{"compound": "orthorhombic W3Cr", "space_group": "#65", "method": "DFT-PBEsol", "volume [Å³/atom]": 14.7}
{"compound": "tetragonal PdBr4", "space_group": "#109", "method": "r2SCAN+SOC", "volume [Å³/atom]": 27.3}